{"compound": "SrCa12Bi4Se2Br10", "space_group": "I4/mmm, #139", "system": "Na at the Ca position", "method": "the study of a defect (r2SCAN, against HSE06's band edges, with one trapped carrier's self-interaction removed)", "defect formation energy at mid-gap under the most favorable growth conditions [eV]": 0.12}
{"compound": "HfSnSe3", "space_group": "Pnma, #62", "system": "H interstitial", "method": "the study of a defect (r2SCAN+rVV10, against HSE06's band edges)", "defect formation energy at mid-gap under the most favorable growth conditions [eV]": 1.53}
{"compound": "Mg3RuI8", "space_group": "P-3m1", "system": "Li on Mg's site", "method": "the study of a defect (r2SCAN+rVV10, against HSE06's band edges)", "defect formation energy at mid-gap under the most favorable growth conditions [eV]": -0.43}
{"compound": "AgCuBeSiTe4", "space_group": "I-4, #82", "system": "H interstitial", "method": "the study of a defect (r2SCAN, against HSE06's band edges)", "defect formation energy at mid-gap under the most favorable growth conditions [eV]": 1.69}
{"compound": "LuBiAsCl3", "space_group": "P-3, #147", "system": "H interstitial", "method": "the study of a defect (r2SCAN+rVV10, against HSE06's band edges)", "defect formation energy at mid-gap under the most favorable growth conditions [eV]": 0.33}
{"compound": "B14As3P11", "space_group": "P-4m2, #115", "system": "H interstitial", "method": "the study of a defect (r2SCAN+rVV10, against HSE06's band edges)", "defect formation energy at mid-gap under the most favorable growth conditions [eV]": 3.31}
{"compound": "Ca2AsI", "space_group": "R-3m, #166", "system": "Te at the I position", "method": "the study of a defect (r2SCAN, against HSE06's band edges)", "defect formation energy at mid-gap under the most favorable growth conditions [eV]": -0.02}
{"compound": "HfB2O5", "space_group": "P21/c, #14", "system": "Ag interstitial", "method": "the study of a defect (r2SCAN, against HSE06's band edges)", "defect formation energy at mid-gap under the most favorable growth conditions [eV]": 3.68, "E_f(Ag_i) at EF = E_VBM + Eg/2 with μ_Ag at its elemental value [eV]": 3.68}
{"compound": "Mg3Se2S", "space_group": "P-3m1", "system": "Li on Mg's site", "method": "the study of a defect (r2SCAN+rVV10, against HSE06's band edges, with one trapped carrier's self-interaction removed)", "defect formation energy at mid-gap under the most favorable growth conditions [eV]": -0.34}
{"compound": "BeGa2SiN4", "space_group": "I-4, #82", "system": "Na interstitial", "method": "the study of a defect (r2SCAN, against HSE06's band edges, with one trapped carrier's self-interaction removed)", "defect formation energy at mid-gap under the most favorable growth conditions [eV]": 5.39, "E_f(Na_i) at EF = E_VBM + Eg/2 with μ_Na at its elemental value [eV]": 5.25}
{"compound": "Ca3Al2P4", "space_group": "C2/c, #15", "system": "Si at the P position", "method": "the study of a defect (r2SCAN, against HSE06's band edges)", "defect formation energy at mid-gap under the most favorable growth conditions [eV]": 0.68}
{"compound": "Y3AlO6", "space_group": "Cmc21, #36", "system": "H interstitial", "method": "the study of a defect (r2SCAN, against HSE06's band edges)", "defect formation energy at mid-gap under the most favorable growth conditions [eV]": 1.41}